{"compound": "PtF3* ⟶ PtF2* + F* at the Si-terminated (011) facet of PtSi (lattice constants b < a < c)", "method": "rev-vdW-DF2", "TS Pt···F distance (bond cleavage) [Å]": 2.59, "magnitude of the imaginary frequency at the transition state in the rigid-slab approximation [cm⁻¹]": 59, "net atomic Bader charges summed over the adsorbate in the transition state [e]": -1.70, "zero-point energy contribution to the forward activation barrier [eV]": -0.01}